Calculated properties

Si substituting for Co at the B20 CoSi(001)/N-terminated TiN(111) coincidence interface, antisite coverage of 1 per 1.15 nm², lattice matching 6:15 (surface cells), θ = 0°, ε(TiN) = 1.5%, -2.4%
functional: RPBE
remark: not checked against measurements; an idealized interface, with no sites tried inside the TiN; the host has moments that may be an artifact; the interface was relaxed in a higher electronic state
segregation energy from a substitutional site in bulk CoSi (negative if bound) (most stable site): -2.57 eV